First-principles data

Nb22Se5S6 [C2/m] by r2SCAN+rVV10 → mean specific surface energy of the Wulff polyhedron 0.77 J m-2, percentage of total facet area from the dominant form in the equilibrium morphology 65 %, flatness of the equilibrium crystal shape 4.27, equilibrium crystal shape (ECS) elongation 1.01, particle sphericity from the Wulff construction 0.65, 5 nm particle formation energy -0.535 eV per atom
Hf4Ti2TlPbB10 [P3m1] by DFT-r2SCAN → mean specific surface energy of the Wulff polyhedron 0.78 J m-2, percentage of total facet area from the dominant form in the equilibrium morphology 79 %, flatness of the equilibrium crystal shape 8.16, equilibrium crystal shape (ECS) elongation 1
NdCoSi [P4/nmm] by r2SCAN+rVV10 → mean specific surface energy of the Wulff polyhedron 1.17 J m-2, flatness of the equilibrium crystal shape 2.27, equilibrium crystal shape (ECS) elongation 1, 5 nm particle formation energy -0.459 eV per atom
CaGeSi [R-3m] by r2SCAN+rVV10 → mean specific surface energy of the Wulff polyhedron 0.97 J m-2, percentage of total facet area from the dominant form in the equilibrium morphology 47 %, flatness of the equilibrium crystal shape 1, equilibrium crystal shape (ECS) elongation 1.12, particle sphericity from the Wulff construction 0.92, 5 nm particle formation energy -0.319 eV per atom
Cs4Rb2C32Te9 [Pmm2] by r2SCAN+rVV10 → mean specific surface energy of the Wulff polyhedron 0.34 J m-2, percentage of total facet area from the dominant form in the equilibrium morphology 84 %, flatness of the equilibrium crystal shape 10.23, equilibrium crystal shape (ECS) elongation 1.02, particle sphericity from the Wulff construction 0.44
Ge3SeS2 [Pnma] by r2SCAN+rVV10 → mean specific surface energy of the Wulff polyhedron 0.35 J m-2, percentage of total facet area from the dominant form in the equilibrium morphology 31 %, flatness of the equilibrium crystal shape 1.14, equilibrium crystal shape (ECS) elongation 1.06, particle sphericity from the Wulff construction 0.90, 5 nm particle formation energy -0.194 eV per atom
ScAsO3 [Pnma] by DFT-r2SCAN → mean specific surface energy of the Wulff polyhedron 0.47 J m-2, percentage of total facet area from the dominant form in the equilibrium morphology 54 %, flatness of the equilibrium crystal shape 2.14, equilibrium crystal shape (ECS) elongation 1.12, particle sphericity from the Wulff construction 0.79, 5 nm particle formation energy -2.429 eV per atom
CoIr3 [Pm-3m], face: (3 1 1) by DFT-r2SCAN → mean specific surface energy of the Wulff polyhedron 2.48 J m-2, flatness of the equilibrium crystal shape 1, equilibrium crystal shape (ECS) elongation 1, particle sphericity from the Wulff construction 0.93, 5 nm particle formation energy 0.314 eV per atom
HfZrO4 [P21/c] by DFT-r2SCAN → mean specific surface energy of the Wulff polyhedron 1.34 J m-2, percentage of total facet area from the dominant form in the equilibrium morphology 46 %, flatness of the equilibrium crystal shape 1, equilibrium crystal shape (ECS) elongation 1.03, particle sphericity from the Wulff construction 0.87, 5 nm particle formation energy -3.629 eV per atom
layered perovskite K2La2Ti3O10, face: (0 0 1) by DFT-r2SCAN → mean specific surface energy of the Wulff polyhedron 0.47 J m-2, percentage of total facet area from the dominant form in the equilibrium morphology 70 %, flatness of the equilibrium crystal shape 4.21, equilibrium crystal shape (ECS) elongation 1, particle sphericity from the Wulff construction 0.65, 5 nm particle formation energy -3.249 eV per atom
CsLiCa2Re2O10 [P4/nmm] by DFT-r2SCAN → mean specific surface energy of the Wulff polyhedron 0.18 J m-2, percentage of total facet area from the dominant form in the equilibrium morphology 62 %, flatness of the equilibrium crystal shape 4.42, equilibrium crystal shape (ECS) elongation 1, 5 nm particle formation energy -2.303 eV per atom
K2Y4(CN2)7 [C2/m] by DFT-r2SCAN → mean specific surface energy of the Wulff polyhedron 0.41 J m-2, percentage of total facet area from the dominant form in the equilibrium morphology 52 %, flatness of the equilibrium crystal shape 2.13, equilibrium crystal shape (ECS) elongation 1.63, particle sphericity from the Wulff construction 0.75, 5 nm particle formation energy -0.806 eV per atom
Ti5TaBi2 [P4/mmm], face: (0 0 1) by DFT-r2SCAN → mean specific surface energy of the Wulff polyhedron 1.14 J m-2, percentage of total facet area from the dominant form in the equilibrium morphology 45 %, flatness of the equilibrium crystal shape 1.21, equilibrium crystal shape (ECS) elongation 1, 5 nm particle formation energy 0.063 eV per atom, {001} Wulff area fraction 33 %
NaVO3 [Pbcn] by DFT-r2SCAN → mean specific surface energy of the Wulff polyhedron 0.44 J m-2, percentage of total facet area from the dominant form in the equilibrium morphology 60 %, flatness of the equilibrium crystal shape 1.04, equilibrium crystal shape (ECS) elongation 1.82, particle sphericity from the Wulff construction 0.85, 5 nm particle formation energy -2.447 eV per atom
Rb2Sr3Si4Te4O24 [R-3] by r2SCAN+rVV10 → mean specific surface energy of the Wulff polyhedron 0.51 J m-2, percentage of total facet area from the dominant form in the equilibrium morphology 70 %, flatness of the equilibrium crystal shape 4.57, equilibrium crystal shape (ECS) elongation 1, 5 nm particle formation energy -2.170 eV per atom
TiO2 [C2/m] by DFT-PBEsol → mean specific surface energy of the Wulff polyhedron 0.57 J m-2, percentage of total facet area from the dominant form in the equilibrium morphology 49 %, flatness of the equilibrium crystal shape 1.8, equilibrium crystal shape (ECS) elongation 1.25, particle sphericity from the Wulff construction 0.79, 5 nm particle formation energy -3.039 eV per atom; vs experiment: TiO2 (rutile, P42/mnm): mean surface energy = 2.2 J/m² (calorimetry)
Sc6B8NF [P3m1] by DFT-r2SCAN → mean specific surface energy of the Wulff polyhedron 1.05 J m-2, percentage of total facet area from the dominant form in the equilibrium morphology 70 %, flatness of the equilibrium crystal shape 4.68, equilibrium crystal shape (ECS) elongation 1, particle sphericity from the Wulff construction 0.64, 5 nm particle formation energy -1.139 eV per atom
Mg7Nb2O6N3 [P-3m1] by DFT-r2SCAN → mean specific surface energy of the Wulff polyhedron 1.05 J m-2, percentage of total facet area from the dominant form in the equilibrium morphology 100 %, flatness of the equilibrium crystal shape 1.01, equilibrium crystal shape (ECS) elongation 1, particle sphericity from the Wulff construction 0.81, 5 nm particle formation energy -2.276 eV per atom
KSr2Nb3Ru8Sn5 [P4/mmm] by DFT-r2SCAN → mean specific surface energy of the Wulff polyhedron 0.44 J m-2, percentage of total facet area from the dominant form in the equilibrium morphology 78 %, flatness of the equilibrium crystal shape 6.75, equilibrium crystal shape (ECS) elongation 1, particle sphericity from the Wulff construction 0.53, 5 nm particle formation energy -0.239 eV per atom
MgSb6 [C2/m] by r2SCAN+rVV10 → mean specific surface energy of the Wulff polyhedron 0.32 J m-2, percentage of total facet area from the dominant form in the equilibrium morphology 28 %, flatness of the equilibrium crystal shape 1.02, equilibrium crystal shape (ECS) elongation 1.15, particle sphericity from the Wulff construction 0.92, 5 nm particle formation energy 0.148 eV per atom
Sc5B4N2H2 [R-3m] by DFT-r2SCAN → mean specific surface energy of the Wulff polyhedron 1.11 J m-2, percentage of total facet area from the dominant form in the equilibrium morphology 59 %, flatness of the equilibrium crystal shape 3.48, equilibrium crystal shape (ECS) elongation 1, particle sphericity from the Wulff construction 0.70, 5 nm particle formation energy -1.119 eV per atom
Hf9PdZn3Pb [Cmcm] by DFT-r2SCAN → mean specific surface energy of the Wulff polyhedron 0.27 J m-2, percentage of total facet area from the dominant form in the equilibrium morphology 90 %, equilibrium crystal shape (ECS) elongation 1
Ba4Hf3O8(O2)2 [C2/c] by r2SCAN+rVV10 → mean specific surface energy of the Wulff polyhedron 0.92 J m-2, percentage of total facet area from the dominant form in the equilibrium morphology 53 %, flatness of the equilibrium crystal shape 2.06, equilibrium crystal shape (ECS) elongation 1.08, particle sphericity from the Wulff construction 0.79, 5 nm particle formation energy -3.098 eV per atom
Sr8Ti7O20(O2)2 [P21/c] by r2SCAN+U → mean specific surface energy of the Wulff polyhedron 0.89 J m-2, percentage of total facet area from the dominant form in the equilibrium morphology 50 %, flatness of the equilibrium crystal shape 1.8, 5 nm particle formation energy -3.151 eV per atom
Na2Ti2As2O [I4/mmm], face: (0 0 1) by DFT-r2SCAN → mean specific surface energy of the Wulff polyhedron 0.54 J m-2, percentage of total facet area from the dominant form in the equilibrium morphology 60 %, flatness of the equilibrium crystal shape 3, equilibrium crystal shape (ECS) elongation 1, particle sphericity from the Wulff construction 0.76, 5 nm particle formation energy -1.341 eV per atom
CsSr3Nb8O16 [P21/m] by DFT-r2SCAN → mean specific surface energy of the Wulff polyhedron 0.73 J m-2, percentage of total facet area from the dominant form in the equilibrium morphology 66 %, flatness of the equilibrium crystal shape 3.67, equilibrium crystal shape (ECS) elongation 1.02, particle sphericity from the Wulff construction 0.67, 5 nm particle formation energy -2.698 eV per atom
LiTa2N3 [P3112] by DFT-PBEsol → mean specific surface energy of the Wulff polyhedron 1.39 J m-2, percentage of total facet area from the dominant form in the equilibrium morphology 100 %, flatness of the equilibrium crystal shape 1.01, equilibrium crystal shape (ECS) elongation 1, particle sphericity from the Wulff construction 0.81, 5 nm particle formation energy -1.154 eV per atom
Mg2Nb2C [P-3m1], face: (0 0 1) by DFT-r2SCAN → mean specific surface energy of the Wulff polyhedron 1.21 J m-2, percentage of total facet area from the dominant form in the equilibrium morphology 49 %, flatness of the equilibrium crystal shape 2.1, equilibrium crystal shape (ECS) elongation 1, particle sphericity from the Wulff construction 0.80, 5 nm particle formation energy -0.099 eV per atom
Zr3N4 [C2/m] by DFT-r2SCAN → mean specific surface energy of the Wulff polyhedron 1.26 J m-2, percentage of total facet area from the dominant form in the equilibrium morphology 47 %, flatness of the equilibrium crystal shape 1.13, equilibrium crystal shape (ECS) elongation 1.13, particle sphericity from the Wulff construction 0.85, 5 nm particle formation energy -1.642 eV per atom
Hf5PbSnB8 [P3m1] by DFT-r2SCAN → mean specific surface energy of the Wulff polyhedron 0.78 J m-2, percentage of total facet area from the dominant form in the equilibrium morphology 79 %, flatness of the equilibrium crystal shape 6.81, equilibrium crystal shape (ECS) elongation 1, particle sphericity from the Wulff construction 0.53, 5 nm particle formation energy -0.712 eV per atom
Tl3Si26 [P-3m1] by r2SCAN+rVV10 (remark: with most of the surface rearranged) → mean specific surface energy of the Wulff polyhedron 0.81 J m-2, percentage of total facet area from the dominant form in the equilibrium morphology 63 %, flatness of the equilibrium crystal shape 3.4, equilibrium crystal shape (ECS) elongation 1, 5 nm particle formation energy 0.222 eV per atom
Mn8Ga2Al7Sn [P4/nmm] by DFT-r2SCAN → mean specific surface energy of the Wulff polyhedron 0.62 J m-2, percentage of total facet area from the dominant form in the equilibrium morphology 72 %, flatness of the equilibrium crystal shape 5.03, equilibrium crystal shape (ECS) elongation 1, particle sphericity from the Wulff construction 0.62, 5 nm particle formation energy -0.142 eV per atom